Computed values

DFT-PBEsol run on hexagonal LaGdCo6B4 (P6/mmm) finished: density = 8.856 g/cm³, mean nearest-neighbor separation = 2.205 Å, a = 5.034 Å, lattice constant c = 5.921 Å, average distance between Gd and its 20 nearest neighbours = 2.913 Å, average distance between La and its 20 nearest neighbours = 2.927 Å
rVV10 run on SnPbW2S8 (P1) finished: density = 5.795 g/cm³, mean nearest-neighbor separation = 2.462 Å, a = 6.162 Å, cell length b = 6.916 Å, lattice constant c = 7.579 Å, average distance between Sn and its 6 nearest neighbours = 2.837 Å
DFT-r2SCAN run on orthorhombic La2PtCuZn4 (Amm2) finished: density = 8.491 g/cm³, mean nearest-neighbor separation = 2.674 Å, a = 7.246 Å, cell length b = 4.334 Å, lattice constant c = 9.939 Å, average distance from the Pt site to its 9 nearest neighbors = 2.779 Å
DFT-r2SCAN run on tetragonal TaIrGa5 (P4/mmm) finished: density = 10.49 g/cm³, mean nearest-neighbor separation = 2.598 Å, a = 4.212 Å, lattice constant c = 6.438 Å, average distance from the Ta site to its 14 nearest neighbors = 2.907 Å
DFT-r2SCAN run on orthorhombic ReMoB2 (Amm2) finished: density = 12.46 g/cm³, mean nearest-neighbor separation = 2.065 Å, a = 3.048 Å, cell length b = 3.099 Å, lattice constant c = 8.574 Å, average distance from the Mo site to its 6 nearest neighbors = 2.295 Å
DFT-HSE06 run on monoclinic In2AlGaSe4 (Cm) finished: density = 4.716 g/cm³, mean nearest-neighbor separation = 2.550 Å, a = 6.367 Å, cell length b = 12.73 Å, lattice constant c = 6.396 Å, angle β between the conventional lattice vectors a and c = 119.2 degrees
DFT-r2SCAN run on La2Ni4AsPN2 (Amm2) finished: density = 7.593 g/cm³, mean nearest-neighbor separation = 2.165 Å, a = 6.848 Å, cell length b = 3.668 Å, lattice constant c = 11.26 Å, average distance between As and its 6 nearest neighbours = 2.409 Å
r2SCAN+D3(BJ) run on monoclinic BiSb3Se4Te2 (Cm) finished: density = 6.464 g/cm³, mean nearest-neighbor separation = 2.885 Å, a = 19.97 Å, cell length b = 4.136 Å, lattice constant c = 7.177 Å, angle β between the conventional lattice vectors a and c = 96.88 degrees